Task: estimate the DFT (r2SCAN) result for an ordered alloy formed by replacing 1 out of every 16 Si atoms with As in Si (Fd-3m) (neutral Si15As cell of symmetry F-43m, in shear on (111) along [11-2], other stresses relaxed).
Answer: volume change (at 1.4% shear strain) 0.0 %, volume change (at 3.5% shear strain) 0.0 %, volume change (at 7% shear strain) -0.1 %, volume change (at 10.5% shear strain) -0.3 %, volume change (at 14% shear strain) -0.6 % and volume change (at 17.5% shear strain) -1.0 %